Simulation summary

Formula; System; Method; Remark; E_f/atom, referenced to the bulk metal [eV]; per-atom atomization energy of the supported cluster, to free atoms and the bare surface [eV]; Splitting energy into 3-atom + 2-atom adsorbed clusters [eV]
a 5-atom Ru cluster on monolayer MoTe2; lowest form found, unreacted with the surface; rev-vdW-DF2; "the same calculation in r2SCAN+rVV10 missed its lab check; rests on an intact structure that is metastable against reacting with the surface"; 2.76; 4.40; 3.87